[BEEF-vdW] orthorhombic Co1 Ge1 Hf1 (Pnma), +1.5% uniaxial strain along [010], other dimensions held: electronic DOS in a window of about ±0.4 eV centered on the Fermi energy = 0.750 states/eV per atom, E_strain = 2.631 meV per atom, uniaxial stress (tension positive) = 3.606 GPa
[r²SCAN+rVV10] triclinic Nb1 Pt14 V1 (P1̄): electronic DOS in a window of about ±0.4 eV centered on the Fermi energy = 0.857 states/eV per atom
[GGA-PBEsol] trigonal Ge4 Ni6 Pt1 (P3m1), +4.5% shear strain between [11-20] and [0001]: electronic DOS in a window of about ±0.4 eV centered on the Fermi energy = 0.579 states/eV per atom, E_strain = 2.202 meV per atom, shear stress = 1.343 GPa
[r²SCAN] tetragonal Hf9 Ni11 (I4/m), at 4 GPa: electronic DOS in a window of about ±0.4 eV centered on the Fermi energy = 0.603 states/eV per atom
[GGA-PBEsol] rhombohedral Cr1 S2 Sn1 (R3̄m), spins 120° spiral: electronic DOS in a window of about ±0.4 eV centered on the Fermi energy = 0.560 states/eV per atom, largest local magnetic moment (spin contribution) = 2.473 Bohr magnetons, relative energy (ferromagnetic start = 0) = -0.235 meV per Cr atom
[r²SCAN] orthorhombic Co1 Si1 V1 (Pnma), +5.4% shear strain between [100] and [010]: electronic DOS in a window of about ±0.4 eV centered on the Fermi energy = 0.631 states/eV per atom, E_strain = 18.32 meV per atom, shear stress = 9.184 GPa
[GGA-PBEsol] monoclinic Cd3 Hg2 Se6 Sn1 (C2): electronic DOS in a window of about ±0.4 eV centered on the Fermi energy = 0.159 states/eV per atom
[GGA-PBEsol] Cu4SnGeTe6 (Cm), +1% uniaxial strain along [010], other dimensions held: electronic DOS in a window of about ±0.4 eV centered on the Fermi energy = 0.248 states/eV per atom, E_strain = 0.705 meV per atom, uniaxial stress (tension positive) = 0.884 GPa
[mTASK] triclinic ordered PtSSe₀.₅Te₀.₅ (P1), Cm order with 46% unlike pairs: electronic DOS in a window of about ±0.4 eV centered on the Fermi energy = 0.215 states/eV per atom
[optB88-vdW] trigonal Au2 Ba3 P4 Zn2 (P3̄m1), -1% biaxial strain in the (0001) plane: electronic DOS in a window of about ±0.4 eV centered on the Fermi energy = 0.167 states/eV per atom
[GGA-PBEsol] La4PdAuSn8 (Cm): electronic DOS in a window of about ±0.4 eV centered on the Fermi energy = 0.397 states/eV per atom
[LDA] trigonal Nb2 S1 Se9 Sn3 (P3m1): electronic DOS in a window of about ±0.4 eV centered on the Fermi energy = 0.315 states/eV per atom
[r²SCAN] monoclinic As1 Pd5 (C2/m): electronic DOS in a window of about ±0.4 eV centered on the Fermi energy = 0.597 states/eV per atom
[OFR2] tetragonal Cd1 Ga1 Rh8 Sc4 Zn2 (I4/mmm): electronic DOS in a window of about ±0.4 eV centered on the Fermi energy = 0.420 states/eV per atom
[rev-vdW-DF2] trigonal S2 Se4 Ta1 Te2 W3 (P3m1), P3m1 order with 4% unlike pairs: electronic DOS in a window of about ±0.4 eV centered on the Fermi energy = 0.253 states/eV per atom, energy per atom referenced to the P3m1-ordered phase with 0% unlike pairs = -3.740 meV per atom
[LDA] orthorhombic Au1 Cu2 Ge1 Te4 (Aem2): electronic DOS in a window of about ±0.4 eV centered on the Fermi energy = 0.425 states/eV per atom